wurtzite gallium mononitride, As-for-Ga substitution, neutral | HSE06 hybrid DFT | As–N interatomic distance (3 closest N neighbours) 1.93 angstrom | As–N stretching force constant for the 3 nearest N neighbors 9.2 eV/Å² | As–N distance (4th nearest N atom) 2.73 angstrom | As–N stretching force constant for the 4th nearest N atom 0.2 eV/Å²
beta-Si3N4 (P63/m), As on Si's site, charge +1 | DFT (PBEsol) | As–N interatomic distance (4 closest N neighbours) 1.79 angstrom | As–N stretching force constant for the 4 nearest N neighbors 17.7 eV/Å²
boron nitride (BN) (F-43m, no. 216), As-for-B substitution, charge +1, 1 unpaired electron | DFT (PBEsol) (remark: from a small supercell, whose images affect the defect strongly) | As–N interatomic distance (3 closest N neighbours) 1.78 angstrom | As–N stretching force constant for the 3 nearest N neighbors 20.0 eV/Å² | As–N distance (4th nearest N atom) 1.83 angstrom | As–N stretching force constant for the 4th nearest N atom 15.0 eV/Å²
w-aluminium nitride, As-for-Al substitution, charge +2 | HSE06 hybrid DFT | As–N interatomic distance (4 closest N neighbours) 1.82 angstrom | As–N stretching force constant for the 4 nearest N neighbors 14.9 eV/Å²